Crystal; Symmetry; System; experiment; Theory; Remark; ΔEf [eV/atom]
NiIn3; Immm; -; -; MACE-MPA-0 (machine-learned potential); -; 0.0
CdSnZnO3; P4mm; -; -; DFT (LDA); -; -1.3
tetragonal ordered Si0.25Ge0.75; P-4m2; -; -; r²SCAN+D3(BJ); doubtful: it includes the strain energy of another functional's geometry; 0.0
B3 AlP; -; -; formation enthalpy -39.8 kcal/mol (298 K); PBE+D3(BJ); -; -0.6
rhombohedral Bi2GeSnTe5; R3m; -; -; vdW-DF-cx; doubtful: it includes the strain energy of another functional's geometry; -0.2
orthorhombic O6Si2Ti; C222; ordered, space group C222, 33% unlike pairs; -; MACE-MPA-0 (machine-learned potential); -; -3.0
tetragonal ordered Hf0.5Zr0.5O2; I4_1/a; -; -; LAK; doubtful: it includes the strain energy of another functional's geometry; -3.8
orthorhombic ClHgPSr; Pmm2; -; -; DFT-PBE; -; -1.0
Mo3C2Si; P63/mmc; -; -; DFT (r2SCAN); -; 0.0
hexagonal ordered Si0.5Ge0.5; P6_3/mmc; -; -; DFT (r2SCAN); -; 0.5
trigonal Pb6S5Se; P-3m1; -; -; DFT-PBE; -; -0.5
tetragonal Br3PSc2; P4/mmm; -; -; BLYP; -; -1.5